At the PBEsol level, tetragonal Pt5TlAs (P4/mmm, tetragonal) shows a D(E) averaged from about 0.4 eV below to about 0.4 eV above E_F of 0.247 states/eV per atom.